compound & case & theory & remark & result \\
\hline
amorphous mixed oxide of indium, gallium and zinc in the atomic proportions 4:1:1 & O atom (bonded to 3 In and 1 Zn; 3.79 Å from the defect) at interstitial H (charge +1; as a hydroxyl; nearest metals Zn at 2.4 Å, Zn at 2.5 Å, In at 2.6 Å, Ga at 2.6 Å and Ga at 2.8 Å) & DFT (r2SCAN) & such values missed their lab check; a learned potential made the glass & ¹⁷O quadrupolar coupling constant C_Q 3.06 MHz; EFG asymmetry parameter η 0.60 \\
amorphous gallium zinc oxide with an atomic Ga:Zn ratio of 2:1 & O atom (bonded to 2 Ga and 1 Zn; to 2 Ga and 2 Zn without the defect; 2.56 Å from the defect) at an O vacancy (charge 0; the missing O was bonded to 3 Ga; nearest metals Ga at 1.4 Å, Ga at 1.5 Å, Ga at 2.8 Å, Ga at 3.4 Å and Ga at 3.6 Å) & DFT (r2SCAN) & such values missed their lab check; a learned potential made the glass; includes a lasting rearrangement of the glass & ¹⁷O quadrupolar coupling constant C_Q 3.31 MHz; EFG asymmetry parameter η 0.57 \\
amorphous In-Ga oxide (In:Ga = 1:1) & O atom (bonded to 2 In and 2 Ga at 1.89 to 2.29 Å) (the higher in coupling of 2 such), defect-free, quenched sample 8 & LAK on r2SCAN geometries & such values missed their lab check; a learned potential made the glass & ¹⁷O quadrupolar coupling constant C_Q 2.59 MHz \\
amorphous indium gallium oxide with an atomic In:Ga ratio of 1:5 & O atom (bonded to 1 In and 2 Ga; 3.63 Å from the defect) (the lower in coupling of 2 such) at an O vacancy (charge 0; the missing O was bonded to 3 Ga; nearest metals Ga at 1.4 Å, Ga at 1.6 Å, Ga at 2.8 Å, Ga at 3.2 Å and Ga at 3.4 Å) & LAK on r2SCAN geometries & such values missed their lab check; a learned potential made the glass & ¹⁷O quadrupolar coupling constant C_Q -3.44 MHz \\
amorphous mixed oxide of indium, gallium and zinc in the atomic proportions 1:3:6 & O atom (bonded to 2 Ga and 1 Zn; 3.37 Å from the defect) at an O vacancy (charge 0; the missing O was bonded to 2 Ga and 1 Zn; nearest metals Ga at 1.0 Å, Ga at 2.0 Å, Zn at 2.4 Å, Zn at 3.1 Å and Zn at 3.6 Å) & DFT (r2SCAN) & such values missed their lab check; a learned potential made the glass & ¹⁷O quadrupolar coupling constant C_Q 3.79 MHz; EFG asymmetry parameter η 0.31 \\
amorphous gallium zinc oxide with an atomic Ga:Zn ratio of 5:1 & O atom (bonded to 3 Ga; 3.20 Å from the defect) at an O vacancy holding one H (charge -1; as H on metal; the missing O was bonded to 2 Ga and 2 Zn; nearest metals Zn at 1.6 Å, Ga at 1.8 Å, Ga at 2.1 Å, Zn at 2.2 Å and Ga at 3.2 Å) & HSE06 on r2SCAN geometries & such values missed their lab check; a learned potential made the glass; metals trap two of the electrons & ¹⁷O quadrupolar coupling constant C_Q 5.84 MHz \\
amorphous mixed oxide of indium, gallium and zinc in the atomic proportions 3:2:1 & O atom (bonded to 2 In and 2 Ga; 3.72 Å from the defect) at an O vacancy with two H 2.1 and 4.1 Å away (charge +2; as one H on metal and a hydroxyl; the missing O was bonded to 1 In and 2 Ga; the metals nearest to the vacant site are Ga at 2.4 Å, In at 2.5 Å, Ga at 2.6 Å, In at 3.2 Å and In at 3.3 Å) & LAK on r2SCAN geometries & such values missed their lab check; a learned potential made the glass & ¹⁷O quadrupolar coupling constant C_Q 2.46 MHz \\
amorphous indium zinc oxide with an atomic In:Zn ratio of 5:1 & O atom (bonded to 4 In; 2.79 Å from the defect) at an O vacancy holding one H (charge +1; as H on metal; the missing O was bonded to 2 In and 1 Zn; nearest metals Zn at 1.9 Å, In at 2.2 Å, In at 2.5 Å, Zn at 3.2 Å and In at 3.2 Å) & LAK on r2SCAN geometries & such values missed their lab check; a learned potential made the glass; the sign means little, as η is near 1 & ¹⁷O quadrupolar coupling constant C_Q 3.33 MHz \\
amorphous mixed oxide of indium, gallium and zinc in the atomic proportions 2:1:3 & O atom (bonded to 1 In, 1 Ga and 1 Zn; 1.89 Å from the defect) at interstitial H (charge +1; as a hydroxyl; nearest metals Zn at 2.4 Å, Zn at 2.5 Å, Zn at 2.6 Å, Ga at 2.9 Å and Zn at 3.2 Å) & LAK on r2SCAN geometries & such values missed their lab check; a learned potential made the glass; includes a lasting rearrangement of the glass & ¹⁷O quadrupolar coupling constant C_Q -3.04 MHz \\
amorphous mixed oxide of indium, gallium and zinc in the atomic proportions 2:3:1 & O atom (bonded to 3 In and 1 Ga; 3.11 Å from the defect) at an O vacancy holding one H (charge +1; as H on metal; the missing O was bonded to 1 In, 1 Ga and 1 Zn; nearest metals In at 1.7 Å, Zn at 2.1 Å, Ga at 2.4 Å, In at 3.2 Å and In at 3.4 Å) & DFT (r2SCAN) & such values missed their lab check; a learned potential made the glass; includes a lasting rearrangement of the glass; the sign means little, as η is near 1 & ¹⁷O quadrupolar coupling constant C_Q 2.41 MHz; EFG asymmetry parameter η 0.99 \\
amorphous mixed oxide of indium, gallium and zinc in the atomic proportions 3:1:1 & O atom (bonded to 1 In and 3 Zn; 2.17 Å from the defect) at interstitial H (charge -1; as a hydroxyl; nearest metals Zn at 2.4 Å, Zn at 2.7 Å, In at 2.7 Å, In at 2.9 Å and In at 2.9 Å) & DFT (r2SCAN) & such values missed their lab check; a learned potential made the glass; metals trap two of the electrons, and in HSE06 such forms are almost never as stable as charge +1; includes a lasting rearrangement of the glass; the sign means little, as η is near 1 & ¹⁷O quadrupolar coupling constant C_Q 1.14 MHz; EFG asymmetry parameter η 0.90 \\
amorphous gallium zinc oxide with an atomic Ga:Zn ratio of 1:2 & O atom (bonded to 1 Ga and 2 Zn; 3.03 Å from the defect) at interstitial H (charge -1; as H on metal; nearest metals Ga at 1.6 Å, Ga at 2.4 Å, Zn at 3.0 Å, Zn at 3.2 Å and Zn at 3.3 Å) & LAK on r2SCAN geometries & such values missed their lab check; a learned potential made the glass; usually not the lowest form at this charge; includes a lasting rearrangement of the glass & ¹⁷O quadrupolar coupling constant C_Q 4.35 MHz \\
amorphous In-Ga-Zn oxide (In:Ga:Zn = 5:1:3) & O atom (bonded to 2 In, 1 Ga and 1 Zn; to 1 In, 1 Ga and 1 Zn without the defect; 2.57 Å from the defect) at interstitial H (charge -1; as H on metal; nearest metals In at 2.0 Å, In at 2.0 Å, Zn at 2.6 Å, Zn at 3.0 Å and Ga at 3.2 Å) & LAK on r2SCAN geometries & such values missed their lab check; a learned potential made the glass; usually not the lowest form at this charge; the sign means little, as η is near 1 & ¹⁷O quadrupolar coupling constant C_Q -2.85 MHz \\
amorphous Ga-Zn oxide (Ga:Zn = 1:5) & O atom (neighbours Ga at 1.80 Å (which has 3 O), Ga at 1.86 Å (4 O), Zn at 1.99 Å (4 O); 2.76 Å from the defect) at an O vacancy (charge +2; the missing O was bonded to 2 Ga and 1 Zn; nearest metals Ga at 2.1 Å, Zn at 2.6 Å, Zn at 3.0 Å, Ga at 3.3 Å and Zn at 3.4 Å) & HSE06 on r2SCAN geometries & such values missed their lab check; a learned potential made the glass & ¹⁷O quadrupolar coupling constant C_Q 5.52 MHz; EFG asymmetry parameter η 0.53 \\
amorphous mixed oxide of indium, gallium and zinc in the atomic proportions 10:1:1 & O atom (bonded to 2 In and 1 Zn; to 3 In and 1 Zn without the defect; 3.30 Å from the defect) at an O vacancy (charge +2; the missing O was bonded to 2 In and 1 Zn; nearest metals Zn at 1.7 Å, In at 2.5 Å, In at 2.6 Å, In at 3.4 Å and In at 3.5 Å) & LAK on r2SCAN geometries & such values missed their lab check; a learned potential made the glass & ¹⁷O quadrupolar coupling constant C_Q 4.46 MHz \\
a-InGaZnO$_4$ (cooling rate 3 K/ps) & O atom (bonded to 1 In, 1 Ga and 2 Zn; 3.83 Å from the defect) at an O vacancy with one H 2.1 Å away (charge -1; as H on metal; the missing O was bonded to 2 In, 1 Ga and 1 Zn; the metals nearest to the vacant site are In at 1.3 Å, In at 2.1 Å, Ga at 2.3 Å, Zn at 2.7 Å and Ga at 3.4 Å) & DFT (r2SCAN) & such values missed their lab check; a learned potential made the glass; metals trap two of the electrons, and in HSE06 such forms are almost never as stable as charge +1 & ¹⁷O quadrupolar coupling constant C_Q -2.63 MHz; EFG asymmetry parameter η 0.24 \\